Crystal	Space group	Method	Remark	Enthalpy of mixing ΔH_mix from the P2 end members HfZrCl8 and HfZrBr8 [meV per atom]
monoclinic ordered Hf0.5Zr0.5Br2Cl2	P2	optB88-vdW	-	0.238
triclinic ordered Hf0.5Zr0.5Br3.5Cl0.5	P1	LDA	doubtful: it includes the strain energy of another functional's geometry	0.542
triclinic ordered Hf0.5Zr0.5BrCl3	P1	LDA	doubtful: it includes the strain energy of another functional's geometry	1.481